Q: What does rev-vdW-DF2 on r²SCAN+rVV10 geometries give for one NH3 molecule in a-C:H with 36 at.% H (modeled as C96H54) (at one cell's lowest site, centred 2.57 Å from the nearest atom of the undisturbed glass, closest contact H to H 2.25 Å) (remark: not checked against measurements; the glass is a bond-switching model; for the intact gas, which may also react with the glass)?
A: The incorporation energy relative to the isolated gas species (negative if bound) is -0.45 eV.

Task: estimate the r²SCAN on HSE06 geometries result for C_{O} in quartz (O2Si) (space group P3221) (charge 0, spin 1, about C1 symmetry, nucleus: O with 2 Si at 1.60 to 1.61 Å, 2.77 Å from the atom with the most spin).
Answer: ¹⁷O quadrupole coupling constant -4.75 MHz and spin-up minus spin-down electron count in the atom's Voronoi cell 0.025 electrons